Calculated properties

Compound, Case, Method, Remark, Result
the reaction Mo(HN(CH3)2)N* → MoN* + HN(CH3)2* on Mo/N-terminated β-Mo2N(001), -, RPBE//rev-vdW-DF2, this method puts whole depositions too far uphill; the program warned about an electronic state, ΔE_rxn (species adsorbed separately) 0.54 eV
gaseous AlCl(SMe), name: chloro(methanethiolato)aluminium, B2GP-PLYP-D3(BJ)//ωB97X-D3(BJ), not checked against measurements, VIE 8.13 eV; first adiabatic ionization energy 7.21 eV; vertical EA 1.47 eV; electron affinity (adiabatic) 2.00 eV; anion vertical electron detachment energy (VEDE) 2.41 eV
cobalt disilicide, "A step (close-packed, with a square microfacet) on the (111) surface, fluorite structure, unreconstructed, terrace ending in a whole Si-Co-Si layer, one layer high, from the vicinal (223) surface with terraces 15.2 Å wide, second lowest-energy edge termination in PBEsol at midway chemical potentials, whose least coordinated atom is Si with 5 neighbours, stoichiometric", RPBE on rescaled PBEsol geometries, the same calculation in r2SCAN+rVV10 missed its lab check, energy to form one repeat length of step edge 984 meV; E_step per unit length 258.4 meV/Å
Nb at the coincidence-site interface joining Mo(110) to TiN(001), "one solute atom per 0.84 nm², matched at 12:10 surface cells, rotated by 26.2°, TiN strained by -1.9% and -4.1%", r²SCAN, "not checked against measurements; an idealized interface, with no sites tried inside the TiN", "lowest segregation energy, referenced to a substitutional site in bulk Mo (negative values favour segregation) -0.23 eV"